Computed values

We ran PBEsol on the (100) surface of CaPt2GaSi (space group P4/nmm) (4.1 Å film) (remark: doubtful) and found that its density of states within about 0.2 eV of the Fermi level is 0.485 states/eV per atom. We ran HISS on Rh₄Pt₅Zn (space group P4/mmm, no. 123) and found that its density of states within about 0.2 eV of the Fermi level is 0.797 states/eV per atom. We ran HSE06 on a (100)-oriented film of WCo₃ (approximately 8 Å in thickness, {0001}-oriented in the parent hexagonal frame, copper in place of the outermost cobalt) and found that its density of states within about 0.2 eV of the Fermi level is 0.404 states/eV per atom. We ran HSE06 on the (001) La₂BiTe surface (space group I4₁/amd, no. 141) (d_slab = 9.7 Å) (remark: doubtful) and found that its density of states within about 0.2 eV of the Fermi level is 0.341 states/eV per atom. When the (001) Nb₄InTe₄Se₄ surface (space group F-43m, no. 216) (d_slab = 16.5 Å) is calculated with r2SCAN+D3(BJ)-ATM, the density of states within about 0.2 eV of the Fermi level is 0.468 states/eV per atom. When HfZr₂Ti₂N₅ (space group Immm, no. 71) is calculated with PBEsol, the density of states within about 0.2 eV of the Fermi level is 0.393 states/eV per atom, the shear modulus (Hill average) is 171.2 GPa, the Young's modulus (Hill average) is 425.7 GPa, the Poisson's ratio (Hill average) is 0.243, the longitudinal speed of sound in a polycrystal is 7.896 km/s and the transverse speed of sound in a polycrystal is 4.600 km/s. We ran PBEsol on the (11-20) GaAl₃PSb₃ surface (space group R3m, no. 160) (d_slab = 6.4 Å) and found that its density of states within about 0.2 eV of the Fermi level is 0.162 states/eV per atom. We ran HSE06 on the (010) VPd₅ surface (space group Cmmm, no. 65) (d_slab = 5.7 Å) and found that its density of states within about 0.2 eV of the Fermi level is 0.369 states/eV per atom, its spin polarisation near the Fermi level is 33.36 % and its largest spin moment on one atom is 1.916 μB. We ran PBEsol on In₂Se (space group C2/m, no. 12) and found that its density of states within about 0.2 eV of the Fermi level is 0.178 states/eV per atom. When a (001) film of TiPd2 (about 9 Å thick, with Pt for the outermost Pd) is calculated with PBEsol, the density of states within about 0.2 eV of the Fermi level is 1.099 states/eV per atom. We ran r2SCAN on MnPd₃Ga₂ (space group P4/mmm, no. 123) and found that its density of states within about 0.2 eV of the Fermi level is 0.401 states/eV per atom, its spin polarisation near the Fermi level is -7.77 % and its largest spin moment on one atom is 4.235 μB. When MgIn2 (space group Cm) is calculated with PBEsol, the density of states within about 0.2 eV of the Fermi level is 0.437 states/eV per atom. When the (0001) MnNi₃ surface (space group R-3m, no. 166) (d_slab = 10.1 Å) is calculated with PBEsol, the density of states within about 0.2 eV of the Fermi level is 1.377 states/eV per atom, the spin polarisation near the Fermi level is -14.73 % and the largest spin moment on one atom is 3.410 μB. When the (110) Y₂NiZn surface (space group Fm-3m, no. 225) (d_slab = 12.1 Å) is calculated with PBEsol, the density of states within about 0.2 eV of the Fermi level is 0.692 states/eV per atom. When the (11-20) PdAg surface (space group P-6m2, no. 187) (d_slab = 7.0 Å) is calculated with optB88-vdW, the density of states within about 0.2 eV of the Fermi level is 0.587 states/eV per atom. We ran r2SCAN on the (111) surface of USi3 (space group Pm-3m) (11.5 Å film) and found that its density of states within about 0.2 eV of the Fermi level is 0.928 states/eV per atom. We ran r2SCAN on the (110) Co₃Cu surface (space group P4/mmm, no. 123) (d_slab = 5.2 Å) and found that its density of states within about 0.2 eV of the Fermi level is 0.786 states/eV per atom, its spin polarisation near the Fermi level is -60.87 % and its largest spin moment on one atom is 2.022 μB. When the (010) SrPtCuAl₅ surface (space group Imm2, no. 44) (d_slab = 10.9 Å) is calculated with HSE06, the density of states within about 0.2 eV of the Fermi level is 0.308 states/eV per atom. We ran HSE06 on the (10-10) Ca₃Pt₂In₃ surface (space group P-62m, no. 189) (d_slab = 19.1 Å) (remark: doubtful) and found that its density of states within about 0.2 eV of the Fermi level is 0.464 states/eV per atom. We ran r2SCAN+SOC on the (10-10) Sc₆PtTe₂ surface (space group P-62m, no. 189) (d_slab = 6.7 Å) and found that its density of states within about 0.2 eV of the Fermi level is 1.163 states/eV per atom. We ran BLYP on the (110) HfRu₂Ge surface (space group Fm-3m, no. 225) (d_slab = 4.4 Å) and found that its density of states within about 0.2 eV of the Fermi level is 0.702 states/eV per atom. When a (100)-oriented film of WB (film thickness ~10 Å) is calculated with r2SCAN, the density of states within about 0.2 eV of the Fermi level is 0.402 states/eV per atom. When the (100) Mg₃Ge₂ surface (space group P4₃2₁2, no. 96) (d_slab = 8.0 Å) is calculated with PBEsol, the density of states within about 0.2 eV of the Fermi level is 0.234 states/eV per atom. We ran r2SCAN+D3(BJ)-ATM on the (10-10) surface of Y3PtZn3Si2 (space group P-62m) (5.9 Å film) (remark: doubtful) and found that its density of states within about 0.2 eV of the Fermi level is 0.442 states/eV per atom. We ran LDA on the (110) rock-salt ScSe surface (space group Fm-3m, no. 225) (d_slab = 9.5 Å) and found that its density of states within about 0.2 eV of the Fermi level is 0.789 states/eV per atom. We ran PBEsol on a (010)-oriented film of NiV₂Se₄ (thickness ~8 Å, S replacing the outermost Se atoms) and found that its density of states within about 0.2 eV of the Fermi level is 0.647 states/eV per atom, its spin polarisation near the Fermi level is 10.70 % and its largest spin moment on one atom is 1.178 μB. When the (001) surface of La2AsSe (space group I41/amd) (12.1 Å film) is calculated with rev-vdW-DF2, the density of states within about 0.2 eV of the Fermi level is 0.356 states/eV per atom. When the (110) Ru₂RhAl₃ surface (space group P4/mmm, no. 123) (d_slab = 6.3 Å) is calculated with r2SCAN, the density of states within about 0.2 eV of the Fermi level is 0.676 states/eV per atom. We ran r2SCAN on the (110) surface of VWFe2 (space group P4/mmm) (7.8 Å film) and found that its density of states within about 0.2 eV of the Fermi level is 0.917 states/eV per atom. We ran LDA on the (100) YScCr₂O₈ surface (space group I-4m2, no. 119) (d_slab = 10.4 Å) and found that its density of states within about 0.2 eV of the Fermi level is 0.442 states/eV per atom, its spin polarisation near the Fermi level is 93.53 % and its largest spin moment on one atom is 1.358 μB. When Ti₂Pt₃ (space group Cmcm, no. 63) is calculated with vdW-DF-cx, the density of states within about 0.2 eV of the Fermi level is 0.643 states/eV per atom. When a (010)-oriented film of Cu₂SiS₃ (ca. 11 Å thick, in the ordered crystal's own setting, outermost S sites occupied by Te) is calculated with WC, the density of states within about 0.2 eV of the Fermi level is 0.162 states/eV per atom.